First-principles data

ωB97M-V//ωB97X-D3(BJ) run on gaseous SiFBrI, name: bromofluoroiodosilyl radical finished: proportion of Si 3s character in the extra electron's orbital in the optimised anion structure = 27 %, proportion of I 5p character in the extra electron's orbital in the optimised anion structure = 26 %, proportion of Si 3p character in the extra electron's orbital in the optimised anion structure = 25 %, proportion of Br 4p character in the extra electron's orbital in the optimised anion structure = 15 %, proportion of F 2p character in the extra electron's orbital in the optimised anion structure = 4 %, r_rms of the extra electron's orbital in the relaxed anion = 2.2 Å